RPBE on rescaled r²SCAN geometries gives the point defect S_i in Mo2C (molybdenum carbide) (Pbcn) (kick-out configuration with S on the C site, in equilibrium with 1 bar H2S and 1 bar H2, provided no compound precipitates) (remark: not checked against measurements; the lowest interstitial has a host atom off its site, which may take a high barrier to reach; in the undisturbed crystal it would dissolve less, bind to vacancies more strongly and perhaps move faster) a log10 of the solubility in S atoms per host atom (100 °C) of -48.7, a log10 of the solubility in S atoms per host atom (400 °C) of -28.2 and a log10 of the solubility in S atoms per host atom (800 °C) of -18.6.

PBEsol ΔSCF on r²SCAN geometries predicts that a W atom (bonded to 1 N at 1.93 Å, 1 O at 2.03 Å and 6 W at 2.57 to 3.47 Å; bonded to the added N; in the electrode's outer plane that the polarization points towards) at N on O's site (in the electrode's outer plane that the polarization points towards) in a stack of orthorhombic Hf0.5Zr0.5O2 between W(001) electrodes with 6.0 more O per nm² (remark: atoms' shifts narrowly missed their lab check; one small model of the interface; the stack has a lower, rebuilt form; includes a wider rearrangement of the stack; atoms move off their sites) has a core-level W 4f binding-energy shift (relative to the same atom without the defect) of -0.25 eV, an initial-state part of the W 4f shift (relative to the same atom without the defect) of -0.36 eV and a final-state (screening) part of the W 4f shift (relative to the same atom without the defect) of 0.11 eV.

transition-state theory with Eckart tunneling on r²SCAN-D4//ωB97X-D3(BJ) gives the gas-phase reaction Ru(cyclo[CHCHCHCHN])(EtCp) + SiF(OSiH3)3 → Ru(cyclo[CHCHCHCHN])F + Si(OSiH3)3(cyclo[C(CH2CH3)CHCHCHCH]) (second reactant: a molecular model of a fluoride; surface modeled: silica) (remark: not checked against measurements; in ωB97M-V at 300 °C it's limited by the products' separation, so only an upper bound) a log10 of the rate constant in cm³ molecule⁻¹ s⁻¹ (100 °C, high-pressure limit) of -62.5, a log10 of the rate constant in cm³ molecule⁻¹ s⁻¹ (200 °C, high-pressure limit) of -51.1, a log10 of the rate constant in cm³ molecule⁻¹ s⁻¹ (300 °C, high-pressure limit) of -43.7 and a log10 of the rate constant in cm³ molecule⁻¹ s⁻¹ (400 °C, high-pressure limit) of -38.7.

rev-vdW-DF2//r²SCAN+rVV10 gives W(CO)6 on an initially clean (100) surface of Si0.5Ge0.5 with tilted (buckled) dimers in a p(2×2) arrangement (intact molecule, surface coverage 0.82 nm^-2) (remark: the same calculation in r2SCAN+rVV10 missed its lab check; one random arrangement of the alloy) an adsorption energy (negative if bound) of -0.44 eV.

DD-RSH-CAM gives the point defect Li_Hf in o-HfO2 (Pca21) a distance from the Li atom to its nearest neighbour, O (charge +3) of 1.96 Å.

r²SCAN+rVV10 predicts that a short-circuited Mo(110)/Hf0.5Zr0.5O2(001)/Mo(110) capacitor with a polar Pca2_1 film (8-cation-layer film, cation-ordered, strained bcc Mo electrodes matching the film, abrupt single domain, cubic fluorite taken as zero polarization, P pointing from bottom interface to top, one H added between cation planes 6 and 7 from the bottom, 1 per 79 Å², charge-neutral cell, counting starts at the interface P points away from) (remark: not checked against measurements) has a defect-induced band shift relative to the Fermi level in cation plane 7 of -0.12 eV and a defect-induced band shift relative to the Fermi level in cation plane 8 of 0.00 eV.

PBE0-D3(BJ)/SMD//B3LYP-D4 gives H2O2 + Al(OH)2(NHAlCl2(H2O))(H2O) → AlCl2(OOH)(H2O) + Al(OH)2(NH2)(H2O) in aqueous solution (undissociated solutes at 1 mol L⁻¹ in pure water, no explicit solvent molecules) (remark: checked against only a few measurements) a Gibbs energy of reaction at 25 °C of 0.4 kJ/mol.

RPBE//rev-vdW-DF2 gives the reaction H2* → 2 H* on Ru(10-15) precovered with 1.8 chd per nm² (1.69 nm² cell, chd: 1,3-cyclohexadiene) a reverse activation barrier from the separately adsorbed products of 0.66 eV and an energy of the transition state relative to the gas-phase reactant of -0.33 eV.

DFT (r2SCAN) gives a Ga atom (bonded to 4 O; 3.93 Å from the defect) at interstitial H (charge -1; as H on metal; nearest metals Zn at 1.7 Å, Ga at 1.8 Å, Zn at 3.1 Å, Zn at 3.2 Å and Ga at 3.2 Å) in amorphous Ga-Zn oxide (Ga:Zn = 1:1) (remark: not checked against measurements; a learned potential made the glass; usually not the lowest form at this charge; without the cell's charged background, about 0.2 eV higher per unit of positive charge; with the core hole its sign may differ) an initial-state Ga 1s binding-energy shift (relative to its element's mean in the defect-free film) of -0.03 eV and an initial-state Ga 1s binding-energy shift (relative to the same atom without the defect) of -0.08 eV.

r²SCAN on r²SCAN+rVV10 geometries predicts that intact adsorbed H2S on bare β-Si3N4(10-10) (coverage 0.76 per nm²) has a shift of the vacuum level by the adsorbate (relative to the adsorbate-free surface) of -1.11 eV.

r²SCAN molecular dynamics gives a PKA on the Sb sublattice of AlSb (aluminum antimonide) (F-43m) (struck atom bonded to 4 Al, 14.3 eV transferred, single event, 144 atoms per cell, 0 K, initial momentum along [0.32 -0.48 1], 26° off the direction to a bonded atom, Al lying 2.4 Å downrange at a lateral offset of 1.2 Å) a distance of the struck atom from its site (at 863.39 fs) of 0.69 Å and a distance of the struck atom from its site (at 1291.92 fs) of 0.23 Å.

hybrid DFT (HSE06) gives the point defect W_Ga in zinc blende GaP (charge +1, spin 1, about Td symmetry, nucleus: P with 4 Ga at 2.35 to 2.37 Å, 4.54 Å from the atom with the most spin, mean of 12 alike) (remark: the isotropic part lacks core polarization) a principal ³¹P hyperfine value (smallest in size) of 0.70 MHz, a principal ³¹P hyperfine value (middle in size) of 2.06 MHz and a principal ³¹P hyperfine value (largest in size) of 2.12 MHz.